First-principles data

atomic F adsorbed on Ir(111) precovered with 13.6 F per nm², 1.03 nm² cell by optB88-vdW//rev-vdW-DF2 (remark: the same calculation in rev-vdW-DF2 missed its lab check on clean surfaces) -> adsorption energy E_ads (negative = bound) -3.51 eV, adsorption energy difference from the bare surface (positive if weaker) 0.10 eV
WCl6 on hydroxylated anatase TiO2(001) with 4.7 terminal OH per nm², adsorbed as the whole molecule, 0.78 per square nanometre by r2SCAN+rVV10 (remark: not checked against measurements; the real surface's reconstruction is left out) -> adsorption energy (negative if bound) -0.56 eV
trimethyl(pyrrolidino)silane adsorbed on bare W(110), adsorbed as the whole molecule, 0.88 per square nanometre by r2SCAN+rVV10 (remark: this method missed its lab check) -> adsorption energy (negative if bound) -1.39 eV
SiH3N(CH3)2_ads on molybdenum (111) by rev-vdW-DF2 (remark: this method missed its lab check; some starts fell apart, so it may be short-lived) -> adsorption energy E_ads (negative = bound) -2.28 eV, ΔE_form (ref. CH4(g), NH3(g), SiH4(g), H2(g)) -0.66 eV
CF adsorbed on TiN(111), with a full layer of NH in the places of the next N, coverage 1.08 per nm², intact by RPBE (remark: not checked against measurements; an idealized termination; at best metastable, as a reacted form is lower in r2SCAN+rVV10; a bond of the surface opens) -> adsorption energy (negative if bound) -2.41 eV
NH adsorbed on bare C54-TiSi2(001), coverage 0.64 per nm², intact by RPBE (remark: not checked against measurements; may include a relaxation of the slab itself; the thin slab distorts; the surface is metastable, as it has a lower form) -> adsorption energy (negative if bound) -4.98 eV
EtCOOH adsorbed on bare Cu(111), coverage 1.14 per nm², intact by rev-vdW-DF2 (remark: the same calculation in r2SCAN+rVV10 missed its lab check) -> adsorption energy (negative if bound) -0.54 eV
AlMeCl2 adsorbed on bare Ge(100), with buckled dimers (p(2×2)), adsorbed as the whole molecule, 0.78 per square nanometre by RPBE-D3//r2SCAN+rVV10 (remark: the same calculation in r2SCAN+rVV10 missed its lab check; counts from the monomer, though the vapour can be largely dimers) -> adsorption energy (negative if bound) -1.25 eV
WCl5 adsorbed on amorphous InGaZnO4 with 6.9 OH per nm², coverage 0.86 per nm², intact by r2SCAN+rVV10 (remark: not checked against measurements; one small patch, and a learned potential made the glass; the surface is metastable, as it has a lower form; a bond of the surface opens) -> adsorption energy (negative if bound) -3.32 eV
HNMe2 adsorbed on GaN(0001), with NH2 on three in four of the top Ga atoms and NH3 on the rest, adsorbed as the whole molecule, 0.95 per square nanometre by rev-vdW-DF2//r2SCAN+rVV10 (remark: not checked against measurements; the slab has an unscreened polarization field) -> adsorption energy (negative if bound) -0.43 eV
ZrCl4 adsorbed on the fluorinated wurtzite ZnO(10-10) surface with a surface F density of 11.9 nm⁻², adsorbed as the whole molecule, 0.75 per square nanometre by rev-vdW-DF2//r2SCAN+rVV10 (remark: not checked against measurements; the surface is metastable, as it has a lower form; at best metastable, as a reacted form is lower in r2SCAN+rVV10; a bond of the surface opens) -> adsorption energy (negative if bound) -1.48 eV
H2O adsorbed on bare Ni(100), coverage 1.04 per nm², intact by vdW-DF2 (remark: the same calculation in r2SCAN+rVV10 missed its lab check) -> adsorption energy (negative if bound) -0.27 eV